First-principles data

HfTi₅Mo₂Ga₄ in C2/m, monoclinic | r2SCAN | shortest Hf–neighbor distance in the first coordination shell: 2.734 Å | longest Hf–neighbour distance in the first coordination sphere: 3.413 Å
monoclinic hafnium(IV) oxide in P2₁/c, monoclinic | r2SCAN | shortest Hf–neighbor distance in the first coordination shell: 2.034 Å | longest Hf–neighbour distance in the first coordination sphere: 2.237 Å